the reaction Ru(Cp)* → Ru* + (Cp)* on Al/Ru-terminated RuAl(110)
functional: harmonic transition-state theory on RPBE//rev-vdW-DF2
remark: a much lower path may exist; DFT didn't follow the whole path
lg(k_fwd/s⁻¹) at 200 °C: -8.2
lg(k_fwd/s⁻¹) at 300 °C: -4.6
lg(k_fwd/s⁻¹) at 400 °C: -2.1
log10 of the reverse rate coefficient in s⁻¹ per surface site at 300 °C, for unit coverages of the reacting species: 7.5

MoO2Cl2(a) → MoO2Cl(a) + Cl(a) on the Mo(110) surface with a preadsorbed aluminum density of 14.3 atoms/nm², cell cross-section 1.12 nm^2
functional: harmonic transition-state theory on RPBE//rev-vdW-DF2
remark: it may split as it lands; may be too fast, as any rise to the separated fragments isn't counted
lg(k_fwd/s⁻¹) at 200 °C: 10.0
lg(k_fwd/s⁻¹) at 300 °C: 10.5
lg(k_fwd/s⁻¹) at 400 °C: 10.9